Computed values

We ran ωB97X-D3(BJ) on gaseous La(NEtMe)2(OH)⁻ (doublet, anion of: bis(ethylmethylamido)(hydroxo)lanthanum) and found that its Hirshfeld spin population of the OH ligand is 0.01.